First-principles data

compound & symmetry & system & functional & remark & result \\
\hline
SiClI3* dissociation to SiClI2* + I* on the CoSi(100) surface exposing both Co and Si & - & - & harmonic transition-state theory on r²SCAN+rVV10//rev-vdW-DF2 & the same calculation in rev-vdW-DF2 missed its lab check on barriers; an adsorbate has partly split; the slab's lower magnetic state isn't used & log10 of the forward rate constant in s⁻¹ at 200 °C 11.9; log10 of the forward rate constant in s⁻¹ at 300 °C 11.9; log10 of the forward rate constant in s⁻¹ at 400 °C 12.0 \\
bulk crystalline CuCl2 & C2/m & etch reaction CuCl2(s) + HBr(g) → CuClBr(g) + HCl(g) & rev-vdW-DF2//r²SCAN+rVV10 & only r2SCAN+rVV10 has a lab check's verdict; its electronic state is in doubt & net reaction energy per atom removed 1.34 eV \\